Calculated properties

Within DFT-LDA, rhombohedral zinc tin nitride (ZnSnN2) in No. 160 is found to have a V/N of 13.1 A^3/atom.
Within BLYP, TiMo3N4 in P2/m is found to have a V/N of 10.5 A^3/atom.
trigonal SnGe7 in No. 156 was studied in RPBE, where its V/N equals 26.1 A^3/atom.
CuZnO2 in P-4m2 was studied in revPBE, where its V/N equals 12.4 A^3/atom.
Within MACE-MPA-0 (machine-learned potential), orthorhombic Ge2SnSiO8 in No. 71 ((010) biaxial strain, ε = -2.4%) is found to have a V/N of 9.6 A^3/atom.
AgCuAu2Sn2 in Immm was studied in GGA-PBE, where its V/N equals 19.9 A^3/atom.
Ba2LiAlO4 in P4/mmm was studied in GGA-PBEsol, where its V/N equals 14.8 A^3/atom.
Within GGA-PBE, orthorhombic SnGeO4 in No. 65 (uniaxially strained by +1% along [100]) is found to have a V/N of 11.2 A^3/atom.